Simulation summary

Within r²SCAN, ZnHf6N3 (P2_1/m) is found to have a nearest neighbours (Hf–N) of 2.16 Å and a nearest neighbours (Zn–Hf) of 2.67 Å. Within r²SCAN, BaNi5Si2 (Immm) is found to have a nearest neighbours (Ni–Si) of 2.24 Å and a nearest neighbours (Ba–Ni) of 3.24 Å.